First-principles data

Task: estimate the r²SCAN+rVV10 result for MoO<sub>2</sub>Cl<sub>2</sub> on (2×1) Si<sub>0.5</sub>Ge<sub>0.5</sub>(100) with the dimer dangling bonds saturated by hydrogen, one H per dimer atom (molecularly adsorbed at 0.82 per nm²) (remark: not checked against measurements; one random arrangement of the alloy; at best metastable, as a reacted form is lower in r2SCAN+rVV10).
Answer: E<sub>ads</sub> (negative for stable adsorption) -0.47 eV

Task: estimate the RPBE + a Boltzmann size-effect model result for Sc<sub>3</sub>MgRu<sub>2</sub> [P4/mmm] (Fuchs–Sondheimer p = 0, no grain-boundary scattering, averaged over orientations) (remark: not checked against measurements; its bulk resistivity comes from a calculation that missed its lab check).
Answer: 295 K resistivity of a square nanowire, 5 nm × 5 nm cross-section 39.7 μΩ·cm, 295 K resistivity of a square nanowire, 10 nm × 10 nm cross-section 25.9 μΩ·cm, 295 K resistivity of a square nanowire, 20 nm × 20 nm cross-section 19.1 μΩ·cm and 295 K resistivity of a square nanowire, 50 nm × 50 nm cross-section 15.1 μΩ·cm

Task: estimate the ωB97M-V//ωB97X-D3(BJ) result for the dipolar dissociation (DD) channel e⁻ + IrO<sub>2</sub>Br<sub>2</sub> → Br⁻ + [IrO<sub>2</sub>Br]⁺ + e⁻ (gas phase) (remark: not checked against measurements).
Answer: thermodynamic threshold energy at 0 K 7.85 eV

Q: What does DFT (r2SCAN) give for the Te<sub>O</sub> defect in bixbyite In<sub>2</sub>O<sub>3</sub> [Ia-3] (charge +2, atom: Te with 1 O at 1.97 Å and 5 In at 2.60 to 3.33 Å, part of the defect)?
A: The ground-state Bader charge of Te is 0.19 e.

Task: estimate the PBE0-D3(BJ)//ωB97X-D3(BJ) result for dissociative ionization of gaseous InH<sub>2</sub>(NH<sub>3</sub>) by electron impact to give InH<sub>2</sub> + NH<sub>3</sub>⁺ + 2 e⁻ (remark: not checked against measurements).
Answer: thermodynamic threshold energy at 0 K 10.61 eV

Task: estimate the r²SCAN ΔSCF on HSE06 geometries result for a Si atom (bonded to 4 C at 1.78 to 1.94 Å; 1.8 Å from the defect's centre; 1.3 Å into the 4H-SiC from the interface at the C face (000-1) of 4H-SiC) at a C dangling bond (backed by three Si) (charge -1; 0.8 Å into the 4H-SiC from the interface at the C face (000-1) of 4H-SiC) in a stack of SiO2 on the polar faces of 4H-SiC (model 2) (remark: atoms' shifts narrowly missed their lab check; one small model of the interface; the frozen core made Si's shifts 12% too large in test molecules).
Answer: change in the same atom's Si 2p binding energy on introducing the defect -1.00 eV

Task: estimate the ωB97M-V//ωB97X-D3(BJ) result for gaseous RhO(OH)2 (name: dihydroxooxorhodium).
Answer: GS spin multiplicity 2

Task: estimate the PBEsol on HSE06 geometries result for the Vac<sub>O</sub>-Al<sub>Ti</sub> complex in rutile (TiO<sub>2</sub>) (charge 0, spin 1/2, about C1 symmetry, nucleus: Ti with 6 O at 1.91 to 2.01 Å, 3.54 Å from the atom with the most spin) (remark: not checked against measurements).
Answer: e²qQ/h of ⁴⁷Ti 12.2 MHz

Q: What does ωB97M-V/SMD//B3LYP-D4 with no outer waters give for the ligand exchange reaction [Fe(H<sub>2</sub>O)<sub>6</sub>]³⁺ + CH<sub>2</sub>N<sub>5</sub>⁻ → [Fe(CH<sub>3</sub>N<sub>5</sub>)(OH)(H<sub>2</sub>O)<sub>4</sub>]²⁺ + H<sub>2</sub>O in water (ligand, in any protonation state: 5-aminotetrazolate) (remark: this method missed its lab check; the method's mean absolute error on like measurements is 8.1 log units)?
A: The decadic logarithm of the complexation constant at 25 °C is 17.6 and the standard Gibbs energy of reaction (Δ<sub>r</sub>G°) at 25 °C is -100.6 kJ mol⁻¹.

Task: estimate the r²SCAN with semicore states result for an O atom (bonded to 1 In and 3 Zn at 1.93 to 2.11 Å) in amorphous In-Ga-Zn oxide (In:Ga:Zn = 5:1:6) (defect-free, quenched sample 3) (remark: such values missed their lab check; a learned potential made the glass).
Answer: ¹⁷O quadrupolar coupling constant C_Q 0.95 MHz

Task: estimate the r²SCAN-D4//ωB97X-D3(BJ) result for the gas-phase ligand exchange WOCl4 + SiH2I2 → WOCl3I + SiH2ClI (remark: not checked against measurements).
Answer: enthalpy barrier at 298 K with respect to the free reactants on the singlet potential energy surface 80.3 kJ mol⁻¹

Q: What does DFT (r2SCAN) give for the H<sub>i</sub> defect in rutile GeO<sub>2</sub> (charge +1, Cs symmetry, local vibrational mode: the highest of 4, mainly a stretch of O-H) (remark: rough, as the stretch pulls hard on its neighbours)?
A: The H→D isotope shift of the defect's harmonic vibrational frequency is -894.1 1/cm, the ratio of harmonic wavenumbers before and after replacing the H atom in the defect with deuterium is 1.373 and the harmonic isotopic shift on replacing ¹⁶O with ¹⁸O at a site 0.99 Å from the defect's H is -10.8 1/cm.

Q: What does transition-state theory on r²SCAN+rVV10 give for the reaction Mo(C6H6)2 → Mo(C6H6)* + C6H6* on clean tungsten (110) surface (lateral cell area 1.13 nm², under 10 Pa of gas) (remark: this method missed its lab check on sticking probabilities; a higher saddle may lie on the way; a structure isn't fully relaxed; crowded by its periodic images; the adsorbed molecule has a nearly broken bond; with estimated vibrations)?
A: The log10(r<sub>net</sub> / s⁻¹) per site at 150 °C, competing reactions neglected is -4.4, the log10(r<sub>net</sub> / s⁻¹) per site at 250 °C, competing reactions neglected is -1.0, the log10(r<sub>net</sub> / s⁻¹) per site at 350 °C, competing reactions neglected is 1.4 and the log10(r<sub>net</sub> / s⁻¹) per site at 450 °C, competing reactions neglected is 2.9.

Q: What does r²SCAN+rVV10 give for an adsorbed tin cluster of 6 atoms on clean MgO(100) (lowest-energy non-flat-lying structure)?
A: The smallest Sn-Sn separation within the cluster is 2.86 Å, the shortest adsorbate–O(surface) distance is 2.28 Å, the sum of the Bader charges of the cluster atoms is -0.14 e, the total Hirshfeld spin moment of the cluster is 0.0 μB and the E<sub>adh</sub>, frozen free-cluster reference (positive = bound) is 1.39 eV.

Task: estimate the ωB97M-V//r²SCAN+rVV10 result for the ligand transfer F* + BCl3 → Cl* + BFCl2, which hands Cl to a top Hf atom (originally bonded to 5 F and 3 O; already with 1 Cl in place of as many F) on fluorinated m-HfO<sub>2</sub>(-111) with 18.3 F/nm² (periodic surface cell, 1.31 nm² in area) (remark: r2SCAN+rVV10 missed its lab check on barriers; a lower path may exist; a surface atom is also pulled from its site; the starting surface has a lower form; the surface is metastable, as it has a lower form).
Answer: energy barrier from the adsorbed state 1.09 eV, energy of the TS referenced to the separated reactants 0.63 eV, E<sub>a</sub>,rev (from the adsorbed products) 1.00 eV and overall barrier height with desorption, max(E<sub>j</sub> − E<sub>i</sub>) for state j after state i 1.09 eV

Task: estimate the r²SCAN + Boltzmann transport with a constant mean free path result for CaPb<sub>3</sub> [Pm-3m] (DFT-r2SCAN optimised crystal structure) (remark: this method missed its lab check; the lattice has imaginary phonons at 295 K in one or more functionals).
Answer: ordinary R<sub>H</sub> at 295 K (low-field limit, negative if electron-like) -23.9 ×10⁻¹⁰ m³/C